Calculated properties

| crystal | space group | case | functional | remark | result |
|---|---|---|---|---|---|
| cubic Ca6PtO8 | Fm-3m | neutral point defect v_O (6-fold site), calculated in a cell of 30 atoms | DFT-r2SCAN | doubtful | net spin moment of the cell 0.211 μB; largest spin moment on one atom 0.009 μB |
| In3Ga3S2Te4 | Cm | Pb substituting for Ga (site 2 of 3), 1 in 9 | rev-vdW-DF2 | doubtful: it includes the strain energy of another functional's geometry | substitution energy 0.72 eV |
| monoclinic ordered Sc0.5Ga0.25Al0.25N(010) slab | C2/m | thickness t = 4.6 Å | EV93 | - | calculated smallest direct gap 0.881 eV |
| Ga3Al3As2Sb4 | Pm | neutral Ga-on-Sb antisite (site 3 of 4), 24-atom cell, from the pure elements | PBEsol+D3(BJ) | doubtful: it includes the strain energy of another functional's geometry | formation energy 1.64 eV |
| Sc2Ag3 | I4/mmm | Cd substituting for Ag (next to 9 Ag and 5 Sc), 1 in 15 | DFT-r2SCAN | - | lattice constant a 3.505 Å; lattice constant c 15.71 Å; mean distance from the doped site to its 14 nearest neighbours 3.119 Å; change in volume per atom 0.762 % |
| triclinic Zn2GaMg | P-1 | - | DFT-HSE06 | - | density of states within about 0.4 eV of the Fermi level 0.294 states/eV per atom |
| cubic TbRuGa3 | Pm-3m | point defect Ag_Ru, 1 of 6 replaced | DFT-HSE06 | - | density of states within about 0.4 eV of the Fermi level 0.286 states/eV per atom; spin polarisation near the Fermi level 0.01 %; largest spin moment on one atom 6.063 μB |
| V3WB8 | P6/mmm | - | DFT (LDA) | - | density of states within about 0.4 eV of the Fermi level 0.443 states/eV per atom |
| tetragonal Hf7C2N5 | I4/mmm | point defect Mo_Hf (site 3 of 4), 14.3% Mo doping | DFT-r2SCAN | - | density of states within about 0.4 eV of the Fermi level 0.305 states/eV per atom |
| ordered Cd0.5Hg0.5S | - | (100)-oriented slab, ~10 Å thick ({110} of the parent cubic lattice) | DFT-HSE06 | - | electron affinity 4.36 eV |
| orthorhombic BaAg5Ga2(010) slab | Immm | thickness t = 3.8 Å | WC | doubtful: it includes the strain energy of another functional's geometry | surface energy 1.00 J/m2 |
| hexagonal ZnWN2 | P6_3mc | point defect Si_N (6-fold site), 6.25% Si doping | DFT-HSE06 | - | density of states within about 0.4 eV of the Fermi level 0.061 states/eV per atom |
| triclinic HfZrMoO6 | P1 | - | SevenNet-l3i5 (machine-learned potential) | - | volume 11.6 Å³/atom |
| monoclinic Se2S | P2_1 | point defect Sb_Se (site 2 of 2), 1 of 24 replaced | r²SCAN+D3(BJ) | - | net spin moment of the cell 1 μB; largest spin moment on one atom 0.290 μB |
| rhombohedral CdSn3Se4 | R-3m | neutral point defect Se_Sn (site 2 of 2), 32-atom supercell, elemental reference states | DFT (LDA) | doubtful: it includes the strain energy of another functional's geometry | formation energy 1.99 eV |
| monoclinic ZrSn2S4Se2 | C2/m | point defect Te_Se, 1 of 12 replaced | r²SCAN+D3(BJ) | - | lattice constant a 13.93 Å; lattice constant b 3.723 Å; lattice constant c 8.764 Å; mean distance from the doped site to its 3 nearest neighbours 2.869 Å; change in volume per atom 0.947 % |
| NiAu2Zn | - | (110)-oriented slab, thickness ≈ 8 Å, Pd substituted for the outermost Au | TM | - | work function 4.78 eV |
| hexagonal KLuO2 | P6_3/mmc | neutral point defect K_i, 32-atom supercell, elemental reference states | DFT (LDA) | doubtful: it includes the strain energy of another functional's geometry | formation energy 5.00 eV |
| monoclinic ordered Y3Sc0.5In0.5N4 | P2/m | point defect La_Y (site 1 of 4), 1 of 12 replaced | DFT-HSE06 | - | calculated widest gap near the Fermi level 1.448 eV; calculated gap between filled and empty levels 1.448 eV |
| tetragonal SrMgAlSn2 | I-4m2 | neutral point defect N_i, 45-atom supercell, elemental reference states | r²SCAN+D3(BJ)+SOC | doubtful: it includes the strain energy of another functional's geometry | formation energy -0.35 eV |
| orthorhombic Ag2CuAl2(010) slab | Imm2 | thickness t = 3.8 Å | DFT-r2SCAN | - | mean distance to the nearest neighbour 2.587 Å; distance between the film's outermost nuclei 2.038 Å; shortest distance between two atoms 2.455 Å |
| orthorhombic La3Zn2Ga | Cmmm | - | MVS | - | density of states within about 0.4 eV of the Fermi level 0.858 states/eV per atom |
| ZrTiGe2O8 | Cm | neutral Ge vacancy (5-fold site), 36-atom cell | optB86b-vdW | - | net spin moment of the cell 4 μB; largest spin moment on one atom 0.703 μB |
| orthorhombic Mn2FeCo | Pmm2 | point defect Cu_Mn (next to 2 Co, 4 Fe and 6 Mn), 1 of 16 replaced | DFT-PBEsol | doubtful | density of states within about 0.4 eV of the Fermi level 1.212 states/eV per atom; spin polarisation near the Fermi level 2.68 %; net spin moment of the cell 1.211 μB; largest spin moment on one atom 0.976 μB |